Computed values

| Crystal | System | Method | Remark | Arrhenius activation energy of the reaction from the adsorbed state (250 °C) [eV] | Log10 of the rate constant of the reaction from the adsorbed state in s⁻¹ (250 °C) | Log10 of the reverse rate constant in s⁻¹ (250 °C) | Log10 of the reaction probability per collision (250 °C) |
|---|---|---|---|---|---|---|---|
| a-SiO2 slab with 4.1 surface OH per nm² | reaction OH* + ethanedithiol → C2H5S2* + H2O (ethanedithiol = 1,2-ethanedithiol), lateral cell area 1.45 nm², under 10 Pa of gas | transition-state theory on HSE06-D3(BJ)//r2SCAN+rVV10 | r2SCAN+rVV10 missed its lab check on sticking probabilities; one patch of a glass that a learned potential made; the slab has a lower form | 1.67 | -5.7 | 1.6 | -13.5 |
| amorphous Si3N4 with 4.3×10¹⁴ cm⁻² NH2 and 4.3×10¹⁴ cm⁻² NH | reaction N-H* + SiH3Me → N-SiH2Me* + H2 (SiH3Me = methylsilane), lateral cell area 1.16 nm², under 10 Pa of gas | transition-state theory on ωB97M-V//r2SCAN+rVV10 | r2SCAN+rVV10 missed its lab check on sticking probabilities; its edge-sharing tetrahedra may be unusually reactive; one patch of a glass that a learned potential made; the slab has a lower form | 1.53 | -4.1 | -10.6 | -16.5 |